DFT results

- Zn2SnO4 (P4122) with Si/(Si+Sn) = 6.25% (7.7×10²⁰ cm⁻³), periodically repeated neutral dopants, lattice constants fixed at the undoped r2SCAN values, no SOC: TASK on r²SCAN geometries (remark: the same calculation in HSE06 missed its lab check; other states lie between the host-like edges) calculated change in the gap between the host-like VBM and CBM on doping 0.007 eV
- GaP (F-43m) with 6.25% of the Ga atoms replaced by Mg (1.5×10²¹ cm⁻³), periodically repeated neutral dopants, lattice constants fixed at the undoped r2SCAN values, no SOC: TASK on r²SCAN geometries (remark: the same calculation in HSE06 missed its lab check) calculated change in the gap between the host-like VBM and CBM on doping 0.013 eV
- AlAs (F-43m) with Si on 3.12% of the Al sites (6.8×10²⁰ cm⁻³), periodic array of neutral dopants, at the undoped r2SCAN lattice, no spin-orbit coupling: HSE06 on r²SCAN geometries (remark: this method missed its lab check) calculated change in the gap between the host-like VBM and CBM on doping -0.033 eV
- Ce-substituted cubic SrTiO3 (Pm-3m) ([Ce] = 1.0×10²¹ cm⁻³, 6.25% of Ti sites), periodically repeated neutral dopants, lattice constants fixed at the undoped r2SCAN values, no SOC: HSE06 on r²SCAN geometries (remark: this method missed its lab check; forms that distort the whole host were lower) calculated change in the gap between the host-like VBM and CBM on doping 0.108 eV
- B-site-doped BAs (F-43m) with 5.7×10²⁰ Ge atoms per cm³ (1.56% of that sublattice), periodically repeated neutral dopants, lattice constants fixed at the undoped r2SCAN values, no SOC: DFT-r2SCAN (remark: the same calculation in HSE06 missed its lab check) calculated change in the gap between the host-like VBM and CBM on doping -0.046 eV
- Sc-doped InGaZnO4 (R3m, 11.1% of In sites substituted, 1.4×10²¹ cm⁻³), Ga and Zn ordered into separate layers, periodic impurities in the neutral charge state, lattice vectors from r2SCAN before doping, SOC off: HSE06 on r²SCAN geometries (remark: this method missed its lab check) calculated change in the gap between the host-like VBM and CBM on doping 0.124 eV
- rutile GeO2 (P42/mnm) containing 7.5×10²⁰ cm⁻³ substitutional Ti on Ge sites (2.08% site fraction), periodically repeated neutral dopants, lattice constants fixed at the undoped r2SCAN values, no SOC: TASK on r²SCAN geometries (remark: the same calculation in HSE06 missed its lab check; other states lie between the host-like edges) calculated change in the gap between the host-like VBM and CBM on doping 0.094 eV
- 2H-WS2 (P63/mmc) with Mo on 4.17% of the W sites (7.7×10²⁰ cm⁻³), bulk layered crystal, periodic array of neutral dopants, at the undoped r2SCAN+rVV10 lattice, no spin-orbit coupling: LAK on r²SCAN+rVV10 geometries (remark: the same calculation in HSE06 missed its lab check) calculated change in the gap between the host-like VBM and CBM on doping -0.006 eV
- Sb-site-doped GaSb (F-43m) with 5.5×10²⁰ Bi atoms per cm³ (3.12% of that sublattice), periodic doping, neutral charge state, lattice vectors held at pristine r2SCAN+rVV10 values, SOC off: LAK on r²SCAN geometries (remark: the same calculation in HSE06 missed its lab check) calculated change in the gap between the host-like VBM and CBM on doping -0.054 eV
- AlAs (F-43m) with Sn on 6.25% of the Al sites (1.4×10²¹ cm⁻³), periodic array of neutral dopants, at the undoped r2SCAN lattice, no spin-orbit coupling: DFT-r2SCAN (remark: the same calculation in HSE06 missed its lab check) calculated change in the gap between the host-like VBM and CBM on doping -0.022 eV
- GaAs (F-43m) with 6.25% of the Ga atoms replaced by Y (1.4×10²¹ cm⁻³), periodically repeated neutral dopants, lattice constants fixed at the undoped r2SCAN values, no SOC: HSE06 on r²SCAN geometries (remark: this method missed its lab check) calculated change in the gap between the host-like VBM and CBM on doping 0.225 eV
- Ga-site-doped GaP (F-43m) with 7.7×10²⁰ Be atoms per cm³ (3.12% of that sublattice), periodically repeated neutral dopants, lattice constants fixed at the undoped r2SCAN values, no SOC: DFT-r2SCAN (remark: the same calculation in HSE06 missed its lab check) calculated change in the gap between the host-like VBM and CBM on doping 0.003 eV
- MgZnO2 (Pmc21) with 12.5% of the Zn sites occupied by Al (2.6×10²¹ cm⁻³), neutral dopants arranged periodically in an ordered alloy, fixed undoped r2SCAN cell, without spin-orbit interaction: HSE06 on r²SCAN geometries (remark: this method missed its lab check) calculated change in the gap between the host-like VBM and CBM on doping -0.234 eV
- Zn2SnO4 (P4122) with H replacing 3.12% of the O atoms, i.e. 1.5×10²¹ H atoms per cm³, q = 0 dopants repeated periodically, site bonded to 3 Zn and 1 Sn, r2SCAN lattice constants of the undoped host, site point group 1, spin-orbit omitted: TASK on r²SCAN geometries (remark: the same calculation in HSE06 missed its lab check) calculated change in the gap between the host-like VBM and CBM on doping 0.212 eV
- ZnSe (F-43m) with I on 3.12% of the Se sites (6.9×10²⁰ cm⁻³), periodic array of neutral dopants, at the undoped r2SCAN lattice, no spin-orbit coupling: DFT-r2SCAN (remark: the same calculation in HSE06 missed its lab check) calculated change in the gap between the host-like VBM and CBM on doping 0.021 eV
- Sb-site-doped AlSb (F-43m) with 2.7×10²⁰ C atoms per cm³ (1.56% of that sublattice), periodic doping, neutral charge state, lattice vectors held at pristine r2SCAN+rVV10 values, SOC off: LAK on r²SCAN geometries (remark: the same calculation in HSE06 missed its lab check) calculated change in the gap between the host-like VBM and CBM on doping -0.044 eV
- P6_3mc GaN with a substitutional In_Ga concentration of 6.1×10²⁰ cm⁻³ (1.39% of Ga sites), periodically repeated neutral dopants, lattice constants fixed at the undoped r2SCAN values, no SOC: DFT-r2SCAN (remark: the same calculation in HSE06 missed its lab check) calculated change in the gap between the host-like VBM and CBM on doping -0.022 eV